Computed values

rubidium lithium indium bromide Rb₂LiInBr₆ (No. 225) by r²SCAN+rVV10 shifted to the HSE06 gap → onset of direct absorption at 10 per μm 4.11 eV, direct absorption at 589 nm 0.00 per μm, efficiency of an ideal solar cell 0.5 μm thick by direct absorption 1.7 %
cubic Cr₃B₇O₁₃I boracite by r²SCAN+U shifted to the HSE06 gap → onset of direct absorption at 10 per μm 5.78 eV, direct absorption at 589 nm 0.00 per μm, efficiency of an ideal solar cell 0.5 μm thick by direct absorption 0.1 %
rubidium calcium lead fluoride Rb₂CaPbF₆ (No. 225) by r²SCAN shifted to the HSE06 gap+SOC → onset of direct absorption at 10 per μm 5.77 eV, direct absorption at 589 nm 0.00 per μm, efficiency of an ideal solar cell 0.5 μm thick by direct absorption 0.0 %
C₁₈H₁₄O₂S₂ (No. 2) by r²SCAN+rVV10 shifted to the HSE06 gap → onset of direct absorption at 10 per μm 1.62 eV, efficiency of an ideal solar cell 0.5 μm thick by direct absorption 22.6 %
potassium magnesium beryllium fluoride K₂Mg₂Be₃F₁₂ (No. 198) by r²SCAN shifted to the HSE06 gap → onset of direct absorption at 10 per μm 10.46 eV, direct absorption at 589 nm 0.00 per μm, efficiency of an ideal solar cell 0.5 μm thick by direct absorption 0.0 %
Zr2BrCl5 (Amm2) by r²SCAN+rVV10 shifted to the HSE06 gap → onset of direct absorption at 10 per μm 1.45 eV, efficiency of an ideal solar cell 0.5 μm thick by direct absorption 25.8 %
sodium lithium iridium oxide Na₂Li₂IrO₄ (No. 12) by r²SCAN shifted to the HSE06 gap → onset of direct absorption at 10 per μm 1.61 eV, efficiency of an ideal solar cell 0.5 μm thick by direct absorption 23.4 %
cubic K₂ReCl₆ by r²SCAN+rVV10 shifted to the HSE06 gap → onset of direct absorption at 10 per μm 3.29 eV, direct absorption at 589 nm 0.00 per μm, efficiency of an ideal solar cell 0.5 μm thick by direct absorption 1.3 %